When hexagonal Mn$_{2}$Fe$_{3}$Ge (P6$_{3}$/mmc, No. 194) is calculated with PBEsol+DMFT, the largest lasting moment of a d shell in the paramagnet is 3.552 μB and the largest instantaneous moment of a d shell is 3.713 μB.
We ran revTPSS on cubic CsLiLaRuO$_{6}$ (F$\bar{4}$3m, No. 216) and found that its density of states within about 0.2 eV of the Fermi level is 0.518 states/eV per atom.